Calculated properties

Task: estimate the r2SCAN result for SnTa3S6 [P63/mcm, no. 193].
Answer: nearest neighbours (Ta–S) 2.47 Å and nearest neighbours (Sn–S) 2.86 Å

Q: What does r2SCAN give for CsLi2BS3 [Pnma]?
A: The highest polar longitudinal frequency is 900 cm-1.

Task: estimate the HSE06 + SOC result for electrons in HgCd4S5 [R3m].
Answer: Seebeck coefficient at 600 K (doping 1e+18 per cm³) -344 μV/K, Seebeck coefficient at 600 K (doping 1e+19 per cm³) -162 μV/K and Seebeck coefficient at 600 K (doping 1e+20 per cm³) -47 μV/K

Q: What does r2SCAN + SOC give for holes in Li2O2 [Immm]?
A: The Seebeck coefficient at 900 K (doping 1e+18 per cm³) is 790 μV/K, the Seebeck coefficient at 900 K (doping 1e+19 per cm³) is 592 μV/K, the Seebeck coefficient at 900 K (doping 1e+20 per cm³) is 395 μV/K and the Seebeck coefficient at 900 K (doping 1e+21 per cm³) is 216 μV/K.